Rb2Pu2O7 [Imma, #74] was studied in r2SCAN+U, where its avg. Bader vol. (Rb) equals 25.1 Å3, its avg. Bader vol. (Pu) equals 14.2 Å3 and its avg. Bader vol. (O) equals 15.8 Å3.

natroxalate (disodium oxalate) was studied in DFT-r2SCAN, where its avg. Bader vol. (Na) equals 8.4 Å3, its avg. Bader vol. (C) equals 4.7 Å3 and its avg. Bader vol. (O) equals 16.7 Å3.

Within DFT-r2SCAN, Sr4RhZn3 [Pmm2, #25] is found to have an avg. Bader vol. (Sr) of 23.9 Å3, an avg. Bader vol. (Rh) of 38.0 Å3 and an avg. Bader vol. (Zn) of 34.9 Å3.

Y2ScZn6 [P6/mmm, #191] was studied in DFT-r2SCAN, where its avg. Bader vol. (Y) equals 16.1 Å3, its avg. Bader vol. (Sc) equals 12.7 Å3 and its avg. Bader vol. (Zn) equals 21.1 Å3.

Within DFT-r2SCAN, Cs2Al2O3F2 [C2/m] is found to have an avg. Bader vol. (Cs) of 34.4 Å3, an avg. Bader vol. (Al) of 3.5 Å3, an avg. Bader vol. (O) of 18.4 Å3 and an avg. Bader vol. (F) of 17.9 Å3.

C30H30CoN4O10 [P-1, #2] was studied in r2SCAN+rVV10, where its avg. Bader vol. (N) equals 9.4 Å3, its avg. Bader vol. (H) equals 6.1 Å3, its avg. Bader vol. (Co) equals 9.4 Å3, its avg. Bader vol. (C) equals 10.0 Å3 and its avg. Bader vol. (O) equals 14.8 Å3.

LuPt2Cu3 [R3m] was studied in DFT-r2SCAN, where its avg. Bader vol. (Lu) equals 13.0 Å3, its avg. Bader vol. (Pt) equals 20.2 Å3 and its avg. Bader vol. (Cu) equals 11.9 Å3.

Within DFT-r2SCAN, Ca2Au4ZnAl3 [P-4m2, #115] is found to have an avg. Bader vol. (Ca) of 14.4 Å3, an avg. Bader vol. (Au) of 32.3 Å3, an avg. Bader vol. (Zn) of 15.6 Å3 and an avg. Bader vol. (Al) of 9.3 Å3.